Calculated properties

| Formula | Symmetry | System | Theory | Result |
|---|---|---|---|---|
| orthorhombic tantala(110) slab | Cmmm, No. 65 | 11.0 Å film | LDA | average nearest-neighbor distance ⟨d$_{NN}$⟩ 1.897 Å; vertical distance between the film's topmost and bottommost nuclei 9.512 Å; smallest interatomic separation 1.833 Å |
| tetragonal indium monotelluride(101) slab | I4/mcm, No. 140 | 5.4 Å film | PBEsol | average nearest-neighbor distance ⟨d$_{NN}$⟩ 2.883 Å; vertical distance between the film's topmost and bottommost nuclei 3.521 Å; smallest interatomic separation 2.795 Å |
| In4O3Te3 | Cm | (010) surface, 6.3 Å film | PBEsol | average nearest-neighbor distance ⟨d$_{NN}$⟩ 2.293 Å; vertical distance between the film's topmost and bottommost nuclei 5.885 Å; smallest interatomic separation 2.001 Å |
| orthorhombic AlGaInP$_{3}$(010) slab | Imm2, No. 44 | 4.0 Å film | PBE | average nearest-neighbor distance ⟨d$_{NN}$⟩ 2.346 Å; vertical distance between the film's topmost and bottommost nuclei 3.304 Å; smallest interatomic separation 2.302 Å |
| delafossite copper indium oxide(11$\bar{2}$0) slab | R$\bar{3}$m, No. 166 | 8.3 Å film | PBEsol | average nearest-neighbor distance ⟨d$_{NN}$⟩ 1.891 Å; vertical distance between the film's topmost and bottommost nuclei 6.584 Å; smallest interatomic separation 1.800 Å |
| orthorhombic ordered NiGe$_{0.5}$Si$_{0.5}$(100) slab | Pmn2$_{1}$, No. 31 | 10.2 Å film | PBE | average nearest-neighbor distance ⟨d$_{NN}$⟩ 2.301 Å; vertical distance between the film's topmost and bottommost nuclei 8.635 Å; smallest interatomic separation 2.241 Å |
| tetragonal ordered Sc$_{0.5}$In$_{0.5}$N(110) slab | P4/mmm, No. 123 | 11.4 Å film | PBEsol | average nearest-neighbor distance ⟨d$_{NN}$⟩ 2.227 Å; vertical distance between the film's topmost and bottommost nuclei 9.195 Å; smallest interatomic separation 2.153 Å |
| L11 CuNi(10$\bar{1}$0) slab | - | 6.4 Å film | PBEsol | average nearest-neighbor distance ⟨d$_{NN}$⟩ 2.405 Å; vertical distance between the film's topmost and bottommost nuclei 5.452 Å; smallest interatomic separation 2.357 Å |
| MgHgS2 | R3m | (11-20) surface, 8.3 Å film | PBE | average nearest-neighbor distance ⟨d$_{NN}$⟩ 2.442 Å; vertical distance between the film's topmost and bottommost nuclei 6.821 Å; smallest interatomic separation 2.397 Å |
| NiAs-type vanadium phosphide(10$\bar{1}$0) slab | - | 5.3 Å film | PBEsol | average nearest-neighbor distance ⟨d$_{NN}$⟩ 2.340 Å; vertical distance between the film's topmost and bottommost nuclei 4.626 Å; smallest interatomic separation 2.327 Å |
| Janus PtSSe | P3m1, No. 156 | two-dimensional crystal, 1 layer | PBE+D3(BJ) | average nearest-neighbor distance ⟨d$_{NN}$⟩ 2.444 Å; vertical distance between the top and bottom atoms 2.580 Å; lattice parameter along the a axis 3.619 Å |
| hexagonal TlYMg(10$\bar{1}$0) slab | P$\bar{6}$2m, No. 189 | 13.1 Å film | PBE | average nearest-neighbor distance ⟨d$_{NN}$⟩ 3.026 Å; vertical distance between the film's topmost and bottommost nuclei 11.74 Å; smallest interatomic separation 2.922 Å |
| In2GaP2As | Imm2 | (010) surface, 18.4 Å film | PBEsol | average nearest-neighbor distance ⟨d$_{NN}$⟩ 2.437 Å; vertical distance between the film's topmost and bottommost nuclei 16.64 Å; smallest interatomic separation 2.355 Å |
| PbZn$_{4}$Ge$_{3}$O$_{8}$ | - | two-dimensional crystal | PBE | average nearest-neighbor distance ⟨d$_{NN}$⟩ 2.036 Å; vertical distance between the top and bottom atoms 1.662 Å; lattice parameter along the a axis 7.750 Å; mean nearest-neighbour (NN) distance of lead for a coordination number of 4 2.412 Å; mean nearest-neighbour (NN) distance of germanium for a coordination number of 4 2.118 Å |
| low cristobalite (silicon dioxide) | - | (001) surface plane, 7.1 Å film | PBE | average nearest-neighbor distance ⟨d$_{NN}$⟩ 1.599 Å; vertical distance between the film's topmost and bottommost nuclei 6.320 Å; smallest interatomic separation 1.533 Å |
| monoclinic Nb$_{2}$TaN$_{3}$(010) slab | Cm, No. 8 | 5.9 Å film | PBEsol | average nearest-neighbor distance ⟨d$_{NN}$⟩ 2.097 Å; vertical distance between the film's topmost and bottommost nuclei 4.239 Å; smallest interatomic separation 2.026 Å |
| trigonal GeSSe | P3m1, No. 156 | two-dimensional crystal, 3 layers | r2SCAN+D3(BJ) | average nearest-neighbor distance ⟨d$_{NN}$⟩ 2.465 Å; vertical distance between the top and bottom atoms 14.87 Å; average layer spacing d$_{avg}$ 6.002 Å |
| Cu2GaBSe4 | I-4 | (100) surface, 10.8 Å film | PBEsol | average nearest-neighbor distance ⟨d$_{NN}$⟩ 2.161 Å; vertical distance between the film's topmost and bottommost nuclei 11.10 Å; smallest interatomic separation 1.937 Å |
| Tl2NiSnTe4 | I-42m | (100) surface, 12.5 Å film | PBEsol | average nearest-neighbor distance ⟨d$_{NN}$⟩ 2.735 Å; vertical distance between the film's topmost and bottommost nuclei 11.21 Å; smallest interatomic separation 2.499 Å |
| trigonal ScInO$_{3}$(11$\bar{2}$0) slab | P3m1, No. 156 | 6.7 Å film | r2SCAN | average nearest-neighbor distance ⟨d$_{NN}$⟩ 2.049 Å; vertical distance between the film's topmost and bottommost nuclei 5.478 Å; smallest interatomic separation 1.959 Å |
| orthorhombic ordered Ta$_{0.25}$Nb$_{0.75}$Ru(010) slab | Cmmm, No. 65 | 11.9 Å film | PBEsol | average nearest-neighbor distance ⟨d$_{NN}$⟩ 2.615 Å; vertical distance between the film's topmost and bottommost nuclei 11.00 Å; smallest interatomic separation 2.558 Å |
| Mg3Ru2 | P4132 | (001) surface, 5.2 Å film | PBEsol | average nearest-neighbor distance ⟨d$_{NN}$⟩ 2.596 Å; vertical distance between the film's topmost and bottommost nuclei 4.770 Å; smallest interatomic separation 2.381 Å |
| MoGe2 | Pnma | (100) surface, 9.5 Å film | PBEsol | average nearest-neighbor distance ⟨d$_{NN}$⟩ 2.571 Å; vertical distance between the film's topmost and bottommost nuclei 8.451 Å; smallest interatomic separation 2.537 Å |
| Cd | Fm-3m | (001) surface, 6.8 Å film | PBE | average nearest-neighbor distance ⟨d$_{NN}$⟩ 3.191 Å; vertical distance between the film's topmost and bottommost nuclei 4.555 Å; smallest interatomic separation 3.191 Å |
| rhombohedral CrCsS$_{2}$(11$\bar{2}$0) slab | R$\bar{3}$m, No. 166 | 7.3 Å film | r2SCAN | average nearest-neighbor distance ⟨d$_{NN}$⟩ 2.612 Å; vertical distance between the film's topmost and bottommost nuclei 7.038 Å; smallest interatomic separation 2.275 Å |
| monoclinic Ga$_{4}$InAs$_{3}$Sb$_{2}$(010) slab | Cm, No. 8 | 4.2 Å film | PBEsol | average nearest-neighbor distance ⟨d$_{NN}$⟩ 2.480 Å; vertical distance between the film's topmost and bottommost nuclei 3.256 Å; smallest interatomic separation 2.413 Å |